Computed values

Task: estimate the r2SCAN+rVV10 result for ZrO$_2$:Ce (Pca2₁, Ce on 6.25% of cation sites) (-1% biaxial strain relative to the polar phase's (001) plane, lowest-energy orientation for this phase, one Zr$_{30}$Ce$_2$O$_{64}$ SQS cell).
Answer: unit-cell volume per cation site 33.92 Å3 and half the trace of the in-plane stress tensor (tensile positive) -4.6 GPa

Task: estimate the r2SCAN+rVV10 result for Hf$_{0.25}$Zr$_{0.75}$O$_2$:Ge (Pca2₁, Ge on 6.25% of cation sites) (zero external stress, random alloy modelled by one Zr$_{23}$Hf$_7$Ge$_2$O$_{64}$ SQS).
Answer: unit-cell volume per cation site 33.65 Å3 and average polar distortion amplitude per anion, measured from the fluorite positions 0.237 Å

Task: estimate the r2SCAN+rVV10 result for polar o-ZrO$_2$ with 6.25% of the cations replaced by La and 1.56% of the O sites left vacant as compensation (unstressed, a single quasi-random Zr$_{30}$La$_2$O$_{63}$ supercell, uniform P reversal in which polar and spacer layers trade places).
Answer: volume per cation at the transition state 34.64 Å3 and calculated band gap E$_g$ (at the transition state) 4.0 eV

Q: What does r2SCAN+rVV10 give for Si-doped zinc-blende GaN (12.5% of cation sites) with 4.17% compensating cation vacancies (zero external stress, random alloy modelled by one Ga$_{40}$Si$_6$N$_{48}$ SQS)?
A: The unit-cell volume per cation site is 21.94 Å3.

Task: estimate the r2SCAN+rVV10 result for antipolar Pbca-HfO$_2$ with 12.5% of the host cations replaced by indium and 3.12% of the oxygen sites left vacant to compensate (zero external stress, random alloy modelled by one Hf$_{28}$In$_4$O$_{62}$ SQS).
Answer: unit-cell volume per cation site 33.21 Å3

Q: What does r2SCAN+rVV10 give for w-GaN:La with La at 8.33% of cation sites ((0001) film under +2% biaxial strain, one quasirandom Ga$_{44}$La$_4$N$_{48}$ supercell, lowest of the unconstrained polarization-reversal paths found, 48 f.u. reversed)?
A: The volume per cation at the transition state is 24.96 Å3, the transition-state c/a ratio is 1.585 and the calculated band gap E$_g$ (at the transition state) is 1.7 eV.

Task: estimate the r2SCAN+rVV10 result for Lu-doped rocksalt AlN with 16.7% of the cation sites substituted (zero external stress, random alloy modelled by one Al$_{40}$Lu$_8$N$_{48}$ SQS).
Answer: unit-cell volume per cation site 18.37 Å3

Q: What does r2SCAN+rVV10 give for polar orthorhombic (Pca21) HfO2 with Y on 6.25% of the cation sites and Ta on 6.25% of the cation sites (stress-free, one quasi-random Hf28Y2Ta2O64 cell, uniform polarization reversal through the tetragonal structure)?
A: The volume per cation at the transition state is 33.38 Å3 and the calculated band gap E$_g$ (at the transition state) is 4.4 eV.

Task: estimate the r2SCAN+rVV10 result for Hf$_{0.5}$Zr$_{0.5}$O$_2$:Ti (Pca2₁, Ti on 6.25% of cation sites) ((001) layer biaxially strained by 0%, one Hf$_{15}$Zr$_{15}$Ti$_2$O$_{64}$ quasirandom cell, no configurational averaging).
Answer: unit-cell volume per cation site 33.21 Å3, average polar distortion amplitude per anion, measured from the fluorite positions 0.282 Å and half the trace of the in-plane stress tensor (tensile positive) 0.0 GPa

Task: estimate the r2SCAN+rVV10 result for wurtzite GaN in which Zn replaces 18.8% of the cations and 6.25% of the N sites are left vacant for charge compensation (zero stress, single Ga$_{39}$Zn$_9$N$_{45}$ SQS, homogeneous polarization switching via the nonpolar h-BN-like phase).
Answer: volume per cation at the transition state 22.37 Å3, transition-state c/a ratio 1.374 and calculated band gap E$_g$ (at the transition state) 0.7 eV

Q: What does r2SCAN+rVV10 give for wurtzite ZnO alloyed with Li and In at 4.17% and 4.17% of the cation sites, respectively (zero stress, single Zn$_{44}$Li$_2$In$_2$O$_{48}$ SQS, homogeneous polarization switching via the nonpolar h-BN-like phase)?
A: The volume per cation at the transition state is 22.59 Å3, the transition-state c/a ratio is 1.302 and the calculated band gap E$_g$ (at the transition state) is 1.2 eV.

Task: estimate the r2SCAN+rVV10 result for titanium-doped o-HfO$_2$ (Pbcn), dopant content 18.8% of cation sites (zero external stress, random alloy modelled by one Hf$_{26}$Ti$_6$O$_{64}$ SQS).
Answer: unit-cell volume per cation site 35.27 Å3

Q: What does r2SCAN+rVV10 give for polar orthorhombic (space group No. 29) Hf$_{0.5}$Zr$_{0.5}$O$_2$ co-substituted with La (6.25% of cation sites) and Ge (3.12% of cation sites) plus compensating O-site vacancies (1.56% of O sites) (unstressed, a single quasi-random Zr$_{15}$Hf$_{14}$La$_2$GeO$_{63}$ supercell, uniform P reversal in which polar and spacer layers trade places) (remark: includes an atom's hop to another site)?
A: The volume per cation at the transition state is 34.24 Å3 and the calculated band gap E$_g$ (at the transition state) is 4.2 eV.

Task: estimate the r2SCAN+rVV10 result for polar orthorhombic (space group No. 29) HfO$_2$ co-substituted with Al (12.5% of cation sites) and Ti (6.25% of cation sites) plus compensating O-site vacancies (3.12% of O sites) (zero external stress, random alloy modelled by one Hf$_{26}$Al$_4$Ti$_2$O$_{62}$ SQS) (remark: the polar phase is strongly distorted).
Answer: unit-cell volume per cation site 32.43 Å3 and average polar distortion amplitude per anion, measured from the fluorite positions 0.205 Å

Task: estimate the r2SCAN+rVV10 result for polar o-Hf$_{0.5}$Zr$_{0.5}$O$_2$ with 6.25% of the cations replaced by Sc and 1.56% of the O sites left vacant as compensation ((111) film under -3% biaxial strain, one quasirandom Hf$_{15}$Zr$_{15}$Sc$_2$O$_{63}$ supercell, lowest of the unconstrained polarization-reversal paths found, 32 f.u. reversed).
Answer: volume per cation at the transition state 32.80 Å3 and calculated band gap E$_g$ (at the transition state) 4.3 eV

Task: estimate the r2SCAN+rVV10 result for layer-ordered wurtzite AlN with B on 16.7% of cation sites, all in every second (0001) cation layer (Al$_{40}$B$_8$N$_{48}$ supercell, zero stress).
Answer: unit-cell volume per cation site 19.35 Å3, ratio of the c to the a lattice parameter 1.588 and average internal structural parameter u 0.3785

Task: estimate the r2SCAN+rVV10 result for t-phase (P42/nmc) Hf$_{0.5}$Zr$_{0.5}$O$_2$ with Ga and Sc dopants on 6.25% and 6.25% of the cation sites and compensating vacancies on 3.12% of the O sublattice (zero external stress, random alloy modelled by one Hf$_{14}$Zr$_{14}$Ga$_2$Sc$_2$O$_{62}$ SQS).
Answer: unit-cell volume per cation site 32.70 Å3

Q: What does r2SCAN+rVV10 give for wurtzite AlN with Mg on 16.7% of the cation sites and Zr on 16.7% of the cation sites (stress-free, one quasi-random Al32Mg8Zr8N48 cell, uniform polarization reversal through the layered hexagonal structure)?
A: The volume per cation at the transition state is 21.90 Å3, the transition-state c/a ratio is 1.295 and the calculated band gap E$_g$ (at the transition state) is 1.2 eV.

Q: What does r2SCAN+rVV10 give for polar o-Hf$_{0.5}$Zr$_{0.5}$O$_2$ with 6.25% of the cations replaced by La and 1.56% of the O sites left vacant as compensation ((111) film under +3% biaxial strain, one quasirandom Hf$_{15}$Zr$_{15}$La$_2$O$_{63}$ supercell, lowest of the unconstrained polarization-reversal paths found, 32 f.u. reversed)?
A: The volume per cation at the transition state is 35.06 Å3 and the calculated band gap E$_g$ (at the transition state) is 3.9 eV.

Task: estimate the r2SCAN+rVV10 result for w-ZnO:Ca with Ca at 25% of cation sites (zero external stress, random alloy modelled by one Zn$_{36}$Ca$_{12}$O$_{48}$ SQS).
Answer: unit-cell volume per cation site 25.58 Å3, ratio of the c to the a lattice parameter 1.543 and average internal structural parameter u 0.3942

Task: estimate the r2SCAN+rVV10 result for antipolar Pbca-Hf$_{0.5}$Zr$_{0.5}$O$_2$ with 12.5% of the host cations replaced by dysprosium and 3.12% of the oxygen sites left vacant to compensate (zero external stress, random alloy modelled by one Hf$_{14}$Zr$_{14}$Dy$_4$O$_{62}$ SQS).
Answer: unit-cell volume per cation site 34.16 Å3

Q: What does r2SCAN+rVV10 give for wurtzite GaN alloyed with Ca and Si at 8.33% and 8.33% of the cation sites, respectively (zero external stress, random alloy modelled by one Ga$_{40}$Ca$_4$Si$_4$N$_{48}$ SQS)?
A: The unit-cell volume per cation site is 23.12 Å3, the ratio of the c to the a lattice parameter is 1.628 and the average internal structural parameter u is 0.3770.

Q: What does r2SCAN+rVV10 give for polar o-Hf$_{0.5}$Zr$_{0.5}$O$_2$ with 3.12% of the cations replaced by Mg and 1.56% of the O sites left vacant as compensation (-2% biaxial strain relative to the polar phase's (111) plane, lowest-energy orientation for this phase, one Zr$_{16}$Hf$_{15}$MgO$_{63}$ SQS cell)?
A: The unit-cell volume per cation site is 32.80 Å3 and the half the trace of the in-plane stress tensor (tensile positive) is -7.8 GPa.

Q: What does r2SCAN+rVV10 give for orthorhombic Pbca (antipolar) Hf$_{0.5}$Zr$_{0.5}$O$_2$ doped with W at a 12.5% cation-site fraction, charge balanced by cation vacancies at a 6.25% cation-site fraction (zero external stress, random alloy modelled by one Zr$_{14}$Hf$_{12}$W$_4$O$_{64}$ SQS)?
A: The unit-cell volume per cation site is 32.89 Å3.